Computed values

| compound | symmetry | system | functional | remark | result |
|---|---|---|---|---|---|
| InGaZnO4 (amorphous, low density, 5.24 g/cm³) | - | O atom (neighbours Zn at 1.88 Å (which has 3 O), Zn at 2.00 Å (4 O), Zn at 2.03 Å (4 O), Zn at 2.06 Å (5 O)), defect-free, quenched sample 5, 1 eV broadening, energy scale calibrated to ZnO's measured peak | r²SCAN with half a core hole | such values missed their lab check; a learned potential made the glass | O K-edge absorption onset at a cross section of 0.25 Mb 531.61 eV; O K-edge XAS intensity-weighted average energy (IWAE, 528–548 eV) 538.79 eV; O K-edge XAS peak position (1st of 4 peaks) 534.9 eV; photon energy of O K-edge absorption peak 2 of 4 537.4 eV; oxygen K-edge NEXAFS peak position (3rd peak out of 4) 539.2 eV; O K-edge XAS peak position (4th of 4 peaks) 543.8 eV |
| H_i in the interfacial region of SiO2 on Si(111) | - | 2.0 Å into the amorphous SiO2 from interface 1, bonded to 1 O at charge +1, bonded to 1 Si at charge -1 | HSE06 | one site in one model; its rebonding leaves an atom further out short of a bond; the defect moves or rebonds away from this site; this method missed its lab check | isotropic 29Si hyperfine parameter at the most spin-polarized atom in charge state 0 -290.7 MHz |
| O dangling bond backed by one Hf near the amorphous HfO2/monolayer WS2 interface | - | 1.4 Å into the amorphous HfO2 from interface 1, total charge 0, reaction: O-H → bare O + H on a nearby anion | r²SCAN+rVV10 | one path at one site in one model; not checked against measurements | activation barrier in the forward direction 0.69 eV |
| diamond cubic Si | Fd-3m | Au on Si's site next to interstitial Cr, charge 0, spin 3/2, about C3v symmetry, nucleus: Si with 4 Si at 2.36 to 2.42 Å and 1 Cr at 2.75 Å, 2.75 Å from the atom with the most spin, mean of 3 alike | PBEsol on HSE06 geometries | may be spin-contaminated; sensitive to the k-mesh | Voronoi atomic spin population ρ 0.052 electrons |
| pristine copper (111) substrate | - | F atom (bonded to Nb; F-Nb 1.84 Å) of intact adsorbed NbF5, coverage 1.14 per nm² | PBEsol ΔSCF on r²SCAN+rVV10 geometries | not checked against measurements; a charge-transfer final state, so the main line may lie higher | ΔE_B(F 1s) + Φ(adsorbate-free surface), relative to the average over 5 F bonded to Nb in gaseous NbF5 -2.60 eV |
| β-Si3N4(0001) slab capped with 6.0 NH2/nm² and 6.0 NH/nm² | - | etch step (*N)2(*NH)Si(SH) + HF(g) → (*N)2SiF(SH) + *NH2 (HF breaking the Si-N back bond (to *NH)), 1.50 nm² cell | r²SCAN+rVV10 | the path runs on past a lower adduct | change in surface-normal dipole per cell with products adsorbed vs. the pre-reaction surface (outward positive) -0.24 e Å |
| a regular N atom near the interface of Si4O5N2 on Si(001) | - | 0.1 Å into the amorphous Si4O5N2 from interface 2, total charge +1, reaction: H in a bond of the channel → H on the interface's N | HISS + transition-state theory with a kT/h prefactor | one path at one site in one model; the reactants have a lower arrangement; not checked against measurements | log10 of the forward rate constant (s⁻¹) from the ZPE-corrected barrier at 125 °C -6.9; log10 of the forward rate constant (s⁻¹) from the ZPE-corrected barrier at 400 °C 1.4 |
| bare (110) facet of RuO2 | - | etch step NF3(g) → F (on 1 Ru) + NF2 (on 1 Ru) (NF3 breaking its N-F bond), 1.18 nm² cell | rev-vdW-DF2//r²SCAN+rVV10 | not checked against measurements; its electronic state is in doubt; r2SCAN+rVV10's magnetism here may be an artefact | activation barrier relative to the adsorbed state 0.07 eV; energy of the transition state relative to the isolated reactants -0.63 eV; E_b,rev 1.96 eV; highest overall barrier between any state and a later state on the energy profile 0.07 eV |
| amorphous Ga-Zn-O with Ga:Zn = 5:1 | - | Ga atom (bonded to 5 O; 3.27 Å from the defect) (the higher in shift of 2 such) at an O vacancy (charge 0; the missing O was bonded to 3 Ga; nearest metals Ga at 1.5 Å, Ga at 1.5 Å, Ga at 2.4 Å, Ga at 2.9 Å and Ga at 3.3 Å) | r2SCAN | not checked against measurements; a learned potential made the glass; with the core hole its sign may differ | Ga 1s binding energy shift in the initial-state approximation, relative to the Ga mean in the pristine film 0.15 eV; initial-state Ga 1s core-level binding energy shift relative to the same atom in the defect-free structure 0.09 eV |
| a Si dangling bond (backed by two Si and one O) near the interface of HfO2 on Si(001) | - | 0.6 Å into the Si from interface 2, the lower (001) face of Si against HfO2, total charge 0, reaction: Si-H + H2O → Si-OH + H2 | r2SCAN | one path at one site in one model; not checked against measurements | initial state (IS) energy with the noninteracting neutral passivated defect and H2O gas molecule as the reference -0.26 eV; E(TS) w.r.t. isolated passivated site (q = 0) + gas-phase H2O 1.42 eV; FS energy vs. lone neutral passivated center and H2O(g) -1.12 eV |
| MgO | Fm-3m, cubic | Co-for-Mg substitution (CoMg), net spin 2 μB at charge +1 and 3 μB at charge 0, in a metastable form at charge +1 | HISS | a lower electronic state was found; this method missed its lab check | (+/0) level relative to the valence band maximum 1.70 eV; (+/0) level's depth below the conduction band minimum 6.11 eV |
| TaSi2 | P6222 | C40 structure, in tension along [0001], other stresses relaxed | r2SCAN | - | true stress in tension at 1% strain 4.30 GPa; true stress in tension at 2.5% strain 9.98 GPa; true stress in tension at 5% strain 17.6 GPa; true stress in tension at 7.5% strain 23.4 GPa; true stress in tension at 10% strain 28.5 GPa; true stress in tension at 12.5% strain 32.7 GPa |